Computed values

Ga-Zn-O in the amorphous phase (Ga:Zn at. ratio 1:2), Zn atom (bonded to 4 O; 3.20 Å from the defect) at interstitial H (charge -1; as a hydroxyl; nearest metals Ga at 2.4 Å, Ga at 2.6 Å, Zn at 2.6 Å, Zn at 2.8 Å and Zn at 3.0 Å)
functional: HSE06 on r2SCAN geometries
remark: such values missed their lab check; a learned potential made the glass; metals trap two of the electrons, and in HSE06 such forms are almost never as stable as charge +1; the sign means little, as η is near 1
quadrupole coupling C_Q of ⁶⁷Zn: 16.7 MHz